DFT results

shorted MIM capacitor with a wurtzite Al0.67Sc0.33N(0001) dielectric and Pt(111) electrodes, 8 cation planes thick, ordered alloy with zigzag chains of the rarer cation, fcc Pt strained to fit the film, abrupt single-domain model, with 1/3 N added for each outermost cation at its top interface, polarized toward the top interface
functional: PBEsol on r2SCAN+rVV10 geometries
remark: not checked against measurements; includes any change in the interface's reconstruction
ΔE(stoichiometric → N-rich interface), with N taken from N2 at 0 K, uncorrected: 0.17 eV per N added